DFT results

Al₈Ru₂Ni₃Rh₃ (P4/mmm) by r²SCAN+SOC => mean atomic volume 12.7 Å3/atom
FeN₃O₃Br (P6₃mc) by r²SCAN+rVV10 (remark: doubtful: it includes the strain energy of another functional's geometry) => E_f -0.25 eV atom⁻¹
Au₄CdCa₃Ba₃ (Cm) by PET-MAD-S 1.6 (machine-learned potential) => bulk modulus B 34 GPa
Co₄IrZr (F-43m), [001] axis strained uniaxially by +1% by OFR2 => D(E) averaged from about 0.2 eV below to about 0.2 eV above EF 1.142 states/eV per atom, spin polarisation of the electronic states near the Fermi level -60.81 %, maximum local spin moment 1.535 μB